DFT results

compound & symmetry & theory & relative total energy of the half-Heusler polymorph in the random-phase approximation [meV/atom] & absolute RPA energy difference from the half-Heusler structure [meV/atom] \\
\hline
NaSrP & Pnma & the RPA on a second structure type (on r2SCAN's orbitals) & 15 & 15 \\